Computed values

HfRu6Al5 (space group Immm) was studied in r²SCAN, where its volume-normalized absorption cross section of a small nanosphere in water (400–700 nm) equals 18 μm²/μm³ and its volume-normalized absorption cross section of a small nanosphere in water (700–1350 nm) equals 8.3 μm²/μm³. Within r²SCAN, Pt₈ZnB₂ (space group C2/m) is found to have a volume-normalized absorption cross section of a small nanosphere in water (400–700 nm) of 18 μm²/μm³ and a volume-normalized absorption cross section of a small nanosphere in water (700–1350 nm) of 4.5 μm²/μm³. NiIrIn₂ (space group P4/mmm) was studied in r²SCAN, where its volume-normalized absorption cross section of a small nanosphere in water (400–700 nm) equals 19 μm²/μm³ and its volume-normalized absorption cross section of a small nanosphere in water (700–1350 nm) equals 7.0 μm²/μm³. Within r²SCAN, Sc₂PdGa₉ (space group P4/mmm) is found to have a volume-normalized absorption cross section of a small nanosphere in water (400–700 nm) of 9.6 μm²/μm³ and a volume-normalized absorption cross section of a small nanosphere in water (700–1350 nm) of 2.7 μm²/μm³. Within r²SCAN, MgAl (space group I41/a) is found to have a volume-normalized absorption cross section of a small nanosphere in water (400–700 nm) of 6.1 μm²/μm³ and a volume-normalized absorption cross section of a small nanosphere in water (700–1350 nm) of 2.3 μm²/μm³. Within r²SCAN, Tm₅Si₂Sb₂ (space group Cmce) is found to have a volume-normalized absorption cross section of a small nanosphere in water (400–700 nm) of 15 μm²/μm³ and a volume-normalized absorption cross section of a small nanosphere in water (700–1350 nm) of 5.6 μm²/μm³. Within r²SCAN, NiCu2Zn6 (space group P-3m1) is found to have a volume-normalized absorption cross section of a small nanosphere in water (400–700 nm) of 16 μm²/μm³ and a volume-normalized absorption cross section of a small nanosphere in water (700–1350 nm) of 3.9 μm²/μm³. Within r²SCAN, RuPd₂Pt₂ (space group R-3m) is found to have a volume-normalized absorption cross section of a small nanosphere in water (400–700 nm) of 9.6 μm²/μm³ and a volume-normalized absorption cross section of a small nanosphere in water (700–1350 nm) of 1.8 μm²/μm³. Within r²SCAN, Mg₃Pt₂Ag (space group Cmmm) is found to have a volume-normalized absorption cross section of a small nanosphere in water (400–700 nm) of 19 μm²/μm³ and a volume-normalized absorption cross section of a small nanosphere in water (700–1350 nm) of 3.5 μm²/μm³. Ti2Ni5Pt (space group Pbam) was studied in r²SCAN, where its volume-normalized absorption cross section of a small nanosphere in water (400–700 nm) equals 6.7 μm²/μm³ and its volume-normalized absorption cross section of a small nanosphere in water (700–1350 nm) equals 1.7 μm²/μm³. CuNiS₂ (space group Pmn2₁) was studied in r²SCAN, where its volume-normalized absorption cross section of a small nanosphere in water (400–700 nm) equals 32 μm²/μm³ and its volume-normalized absorption cross section of a small nanosphere in water (700–1350 nm) equals 4.9 μm²/μm³. SrZnSn (space group P6₃/mmc) was studied in r²SCAN, where its volume-normalized absorption cross section of a small nanosphere in water (400–700 nm) equals 17 μm²/μm³ and its volume-normalized absorption cross section of a small nanosphere in water (700–1350 nm) equals 2.7 μm²/μm³. dysprosium disulfide (space group P4/nmm) was studied in r²SCAN, where its volume-normalized absorption cross section of a small nanosphere in water (400–700 nm) equals 31 μm²/μm³ and its volume-normalized absorption cross section of a small nanosphere in water (700–1350 nm) equals 2.5 μm²/μm³. NbCu (space group Cmcm) was studied in r²SCAN, where its volume-normalized absorption cross section of a small nanosphere in water (400–700 nm) equals 12 μm²/μm³ and its volume-normalized absorption cross section of a small nanosphere in water (700–1350 nm) equals 4.0 μm²/μm³. Within r²SCAN, Y2Rh6BC (space group Fm-3m) is found to have a volume-normalized absorption cross section of a small nanosphere in water (400–700 nm) of 11 μm²/μm³ and a volume-normalized absorption cross section of a small nanosphere in water (700–1350 nm) of 2.6 μm²/μm³. Within r²SCAN, SrMg₂PtSi (space group I4mm) is found to have a volume-normalized absorption cross section of a small nanosphere in water (400–700 nm) of 18 μm²/μm³ and a volume-normalized absorption cross section of a small nanosphere in water (700–1350 nm) of 5.3 μm²/μm³. Within r²SCAN, Sc₆ZnP₂ (space group P-62m) is found to have a volume-normalized absorption cross section of a small nanosphere in water (400–700 nm) of 20 μm²/μm³ and a volume-normalized absorption cross section of a small nanosphere in water (700–1350 nm) of 5.1 μm²/μm³. Within r²SCAN, Zr₃InCN (space group P-3m1) is found to have a volume-normalized absorption cross section of a small nanosphere in water (400–700 nm) of 16 μm²/μm³ and a volume-normalized absorption cross section of a small nanosphere in water (700–1350 nm) of 5.0 μm²/μm³. Cu₅Ga₂Al (space group I4/mmm) was studied in r²SCAN, where its volume-normalized absorption cross section of a small nanosphere in water (400–700 nm) equals 14 μm²/μm³ and its volume-normalized absorption cross section of a small nanosphere in water (700–1350 nm) equals 3.4 μm²/μm³. Within r²SCAN, BaNi₃As₃ (space group Pm-3n) is found to have a volume-normalized absorption cross section of a small nanosphere in water (400–700 nm) of 39 μm²/μm³ and a volume-normalized absorption cross section of a small nanosphere in water (700–1350 nm) of 4.0 μm²/μm³. La₂Pd₃P (space group Fmmm) was studied in r²SCAN, where its volume-normalized absorption cross section of a small nanosphere in water (400–700 nm) equals 17 μm²/μm³ and its volume-normalized absorption cross section of a small nanosphere in water (700–1350 nm) equals 5.6 μm²/μm³. Au₇Zn₂ (space group P-3m1) was studied in r²SCAN, where its volume-normalized absorption cross section of a small nanosphere in water (400–700 nm) equals 30 μm²/μm³ and its volume-normalized absorption cross section of a small nanosphere in water (700–1350 nm) equals 1.0 μm²/μm³. Within r²SCAN, Y2RhIn (space group P4/mmm) is found to have a volume-normalized absorption cross section of a small nanosphere in water (400–700 nm) of 18 μm²/μm³ and a volume-normalized absorption cross section of a small nanosphere in water (700–1350 nm) of 6.9 μm²/μm³. Fe₂RhPt₃ (space group Cmmm) was studied in r²SCAN, where its volume-normalized absorption cross section of a small nanosphere in water (400–700 nm) equals 10 μm²/μm³ and its volume-normalized absorption cross section of a small nanosphere in water (700–1350 nm) equals 3.5 μm²/μm³.